Calculated properties

Crystal	Symmetry	Method	Result
Ag₂CuGaSe₄	#82	r²SCAN	average Bader volume per Ag atom 22.4 Å³; average Bader volume per Cu atom 14.6 Å³; average Bader volume per Ga atom 14.8 Å³; average Bader volume per Se atom 29.0 Å³
Hf6P2N	C2/m	r²SCAN	unscreened intraband plasma energy 3.28 eV; minimum Drude plasma frequency over polarization directions 2.26 eV; lowest volume plasmon energy E_p 19.75 eV; α_s (opaque sample) 46 %; VLT (10 nm film) 23 %; bandwidth of hyperbolic dispersion 0.00 eV